Simulation summary

formula & space group & case & theory & ΔH$_f$ [eV atom⁻¹] \\
\hline
CaLaTeSe & P4/mmm & (1,1) superlattice & PET-OMAD-S (machine-learned potential) & -1.67 \\